Simulation summary

[GGA-PBEsol] one adsorbed P atom on an Os(0001) substrate (remark: the same calculation in r2SCAN+rVV10 missed its lab check on barriers): adatom migration barrier for hopping in the most favourable direction = 0.519 eV
[HSE06 on r2SCAN geometries] amorphous In-Ga oxide (In:Ga = 2:1), O atom (bonded to 1 In and 3 Ga at 1.86 to 2.65 Å), defect-free, quenched sample 4 (remark: such values missed their lab check; a learned potential made the glass): ¹⁷O quadrupole coupling constant (C_Q) = 5.20 MHz
[r²SCAN] amorphous In-Ga-Zn oxide (In:Ga:Zn = 2:1:3), Zn atom (bonded to 4 O; 3.65 Å from the defect) at an O vacancy holding one H (charge +1; as H on metal; the missing O was bonded to 1 In and 2 Zn; nearest metals Zn at 1.8 Å, In at 2.0 Å, Zn at 2.6 Å, Zn at 3.4 Å and Zn at 3.4 Å) (remark: such values missed their lab check; a learned potential made the glass): C_Q (e²qQ/h) of ⁶⁷Zn = -23.1 MHz, η_Q = 0.67
[r²SCAN] amorphous In-Zn oxide (In:Zn = 2:1), Zn atom (bonded to 4 O at 1.92 to 2.02 Å), defect-free, quenched sample 5 (remark: such values missed their lab check; a learned potential made the glass): C_Q (e²qQ/h) of ⁶⁷Zn = 16.5 MHz, η_Q = 0.85